Formula & Space group & System & Theory & Remark & Electron effective mass [electron masses] & expt. \\
\hline
ordered BaZr0.5Hf0.5O3 & P4/mmm & - & PBEsol & - & 0.47 & - \\
Mg3Zn2O5 & R-3m & - & LDA & - & 0.32 & - \\
AlBiO3 & R3m & - & PBEsol & - & 0.31 & - \\
ordered Ga0.625Al0.375N & Cm & +1.5% uniaxial strain along [001], other dimensions held & PBEsol & - & 0.22 & - \\
Na2SrSiS4 & P-421m & - & PBEsol & - & 0.34 & - \\
Bi2ScSbTe6 & R3m & -1.2% biaxial strain in the (0001) plane & LDA & - & 0.72 & - \\
Li4RbCsCl6 & C2/m & -1% biaxial strain in the (001) plane & PBE & - & 0.44 & - \\
Zn2CaP2 & P-3m1 & +2% biaxial strain in the (0001) plane & LDA & - & 0.31 & - \\
ZnRh2O4 & Fd-3m & - & revPBE & - & 0.52 & - \\
ordered MoS0.5SeTe0.5 & P3m1 & +0.75% biaxial strain in the (0001) plane & PBE+D3(BJ) & - & 0.60 & - \\
ordered MgS0.5Se0.5 & P3m1 & at 6 GPa & mBJ & - & 0.32 & - \\
reidite (zirconium(IV) silicate) & I4_1/a & -2% biaxial strain in the (100) plane & PBEsol & doubtful & 3.50 & - \\
SnSi7C8 & R3m & +3.6% shear strain between [0001] and [1-100] & PBEsol & doubtful & 0.51 & - \\
ordered InTe0.25Se0.25S0.5 & P3m1 & +3% biaxial strain in the (0001) plane, other dimensions held & PBE+D3(BJ) & doubtful: the gap is so narrow that the bands may be inverted & 0.17 & - \\
4H-barium manganese trioxide & P6_3/mmc & +1.5% biaxial strain in the (11-20) plane & PBEsol & not the ground state & 0.66 & - \\
ordered Ga0.5Al0.5As & P3m1 & - & GLLB-SC & - & 0.09 & - \\
NiSi3P4 & I-42m & - & LDA & doubtful: the gap is so narrow that the bands may be inverted & 0.39 & - \\
ordered Hf0.5Ti0.5GeO4 & I-4 & - & PBEsol & doubtful & 5.66 & - \\
ordered Ge0.375Si0.625 & Cm & +3% uniaxial strain along [100], other dimensions held & LDA & doubtful: the gap is so narrow that the bands may be inverted & 0.25 & - \\
ordered LiTa0.5Nb0.5O3 & R-3 & +2% biaxial strain in the (0001) plane, other dimensions held & PBE & - & 0.61 & - \\
Ag2SrO2 & I4_1/amd & - & PBEsol & - & 0.97 & - \\
AlIn2ScO6 & R3 & - & PBEsol & - & 0.33 & - \\
rhombohedral bismuth iron oxide & - & +1% biaxial strain in the (0001) plane & PBE & doubtful & 8.87 & - \\
PbCdSb4O12 & P-31m & - & vdW-DF-C09 & - & 0.31 & - \\
InGaZnO4 (indium gallium zinc oxide) & R3m & -1.5% uniaxial strain along [0001] & PBE & - & 0.20 & unstrained InGaZnO4 (amorphous): electron mass = 0.34 m_e \\
SnZr2Hf2O10 & R-3m & - & PBEsol & - & 2.11 & - \\
SnSi5 & P2_1/m & - & r²SCAN & - & 0.27 & - \\
ordered Sn0.5Si0.5C & P3m1 & -3% uniaxial strain along [1-100] & PBEsol & - & 0.39 & - \\
HfSi3C4 & P3m1 & at 10 GPa & PBE & doubtful & 0.81 & - \\
cubic barium titanium oxide & Pm-3m & - & optB86b-vdW & - & 0.57 & BaTiO3 (phase not stated): electron mass = 10 m_e (smallest effective mass, slightly oxygen-deficient) \\
ordered Cd0.4Mg0.4Zn0.2Te & R3m & - & mBJ & - & 0.18 & - \\
ordered AlP0.2As0.6Sb0.2 & Cm & - & PBEsol & doubtful & 0.32 & - \\